| formula | symmetry | method | remark | ΔH_mix relative to Ni3B (I-42m) and Co3B (I-42m) [meV/atom] |
|---|---|---|---|---|
| triclinic Co5Ni7B4 | #1 | PET-OMat-S (machine-learned potential) | doubtful: the cells may differ in a second way, such as a distortion that only some of them made, so their differences needn't come from the stated change | 35.64 |